Computed values

* Ru on Ta's site in amorphous Ta39Al14N47, mean over sites: PBEsol on r2SCAN geometries (remark: not checked against measurements; a learned potential made the glass) substitutional defect formation energy (bulk Ru and bulk Ta reservoirs) 1.97 eV
* amorphous Si3N4 with surface densities of 4.3 NH2 and 4.3 NH per nm², reaction Ru(PhEt)(Et-chd) → Ru(PhEt)* + Et-chd (Ru(PhEt)(Et-chd) = (1-ethyl-1,4-cyclohexadiene)(ethylbenzene)ruthenium) at a full inhibitor layer of acetic acid (bound by AcOH + NH2* → C2H3O2* + NH3; 4.3 per nm²), less one molecule per cell,, surface cell area 1.16 nm², p = 10 Pa: transition-state theory on optB88-vdW//r2SCAN+rVV10 (remark: not checked against measurements; crowded by its periodic images; from a constrained structure, not a true saddle; its edge-sharing tetrahedra may be unusually reactive; one patch of a glass that a learned potential made; the separated products may be too high; the slab has a lower form; with estimated vibrations) lg(r_net / s⁻¹) per site, competing pathways excluded, T = 150 °C -15.7, lg(r_net / s⁻¹) per site, competing pathways excluded, T = 250 °C -11.7, lg(r_net / s⁻¹) per site, competing pathways excluded, T = 350 °C -9.0